First-principles data

free-standing 2H-MoSe2 monolayer with N at the Se site was studied in rev-vdW-DF2 (remark: not checked against measurements), where its formation energy when neutral (from N2 gas and solid Se) equals 1.33 eV. Within ωB97X-D3(BJ), an intermediate of the gas-phase reaction HfI4 + HOSiH2OSiH2OH → Hf(OSiH2OSiH2OH)I3 + HI (singlet, whose only reacting bonds are the old Hf-I and the old H-O and the new Hf-O and the new H-O; path: proton relay through the neighboring OH; second reactant: a molecular model of a pair of neighbouring silanols; surface modeled: silica) is found to have a Hf-I distance (bond that the reaction breaks) of 2.90 Å, a Hf-I Mayer bond order (bond that the reaction breaks) of 0.67, a H-O distance (shorter bond that the reaction breaks) of 1.05 Å, a H-O Mayer bond order (shorter bond that the reaction breaks) of 0.71, a H-O distance (longer bond that the reaction breaks) of 3.98 Å and a H-O Mayer bond order (longer bond that the reaction breaks) of 0.00. Within r2SCAN+rVV10, an F atom (bonded to W, and to Rh of the surface; one of 3 alike) of intact adsorbed WF6 on bare Rh(111) (coverage 1.01 per nm²) is found to have a bond length F-W of 2.04 Å, a bond length F-Rh (to the surface) of 2.17 Å and a height above the adsorbate-free surface's top heavy atom of 2.2 Å. Within r2SCAN+rVV10//PBE0-D3(BJ), the gas-phase reaction Al(CH3)2Cl → Al(CH2)Cl + CH4 (remark: the same calculation in ωB97M-V missed its lab check on main-group barriers) is found to have an activation enthalpy at 298 K (one step) of 317.0 kJ/mol. LaCp3 adsorbed on hydroxylated α-Al2O3(0001), with 15.3 bridging OH per nm² (not dissociated, surface concentration 0.73E14 cm-2) was studied in rev-vdW-DF2//r2SCAN+rVV10 (remark: not checked against measurements), where its adsorption energy (negative if bound) equals -1.01 eV. the aqueous cleavage of the Si-O bond of SiF3-OSO2OH (a cluster model of SiO2 in sulfuric acid) by HF2⁻ (3 further explicit waters, etchant at 1 mol/L, an alternative to the lowest path found, associative path) was studied in r2SCAN-D4/SMD//B3LYP-D4 (remark: this method missed its lab check; rough, as a constrained structure stands in for a saddle), where its Gibbs energy barrier at 25 °C (largest rise from the reactants or any minimum reached first) equals 20.1 kJ/mol. a single N-for-O substitution in an amorphous oxide with cation composition In:Ga:Zn = 1:3:2 (mean of the values at the individual sites) was studied in HSE06 (relaxed in HSE06) (remark: a learned potential made the glass; not checked against measurements, and a related check on crystals missed), where its transition level below conduction band (+1/0) equals 1.17 eV, its transition level below conduction band (0/-1) equals 1.19 eV, its transition level above valence band (+1/-1) equals 1.66 eV, its transition level above valence band (+1/0) equals 1.71 eV and its transition level above valence band (0/-1) equals 1.69 eV. Within unimolecular rate theory on ωB97M-V//PBE0-D3(BJ), gaseous Ta(CH3O)5 (10 Pa in N2 carrier gas at 100 Pa) (remark: this method missed its lab check on main-group rates; faster routes may be missing) is found to have a log10 of the total one-step unimolecular decomposition rate in s⁻¹ (100 °C) of -18.4, a log10 of the total one-step unimolecular decomposition rate in s⁻¹ (200 °C) of -10.2, a log10 of the total one-step unimolecular decomposition rate in s⁻¹ (300 °C) of -5.4, a log10 of the total one-step unimolecular decomposition rate in s⁻¹ (400 °C) of -2.7 and a temperature at which the total one-step unimolecular decomposition rate reaches 0.01 s⁻¹ of 430 °C.